| Formula | Case | Method | Remark | Arrhenius activation energy of molecular desorption (250 °C) [eV] | Log10 of the rate constant of molecular desorption in s⁻¹ (150 °C) | Log10 of the rate constant of molecular desorption in s⁻¹ (250 °C) | Log10 of the rate constant of molecular desorption in s⁻¹ (350 °C) | Log10 of the rate constant of molecular desorption in s⁻¹ (450 °C) |
|---|---|---|---|---|---|---|---|---|
| amorphous SiO2 with 4.1 OH per nm² | bis(cyclopentadienyl)ruthenium adsorbed, 1.45 nm² cell | transition-state theory on HSE06-D3(BJ)//r²SCAN+rVV10 | not checked against measurements; one patch of a glass that a learned potential made; the slab has a lower form | 0.94 | 5.4 | 7.5 | 9.0 | 10.0 |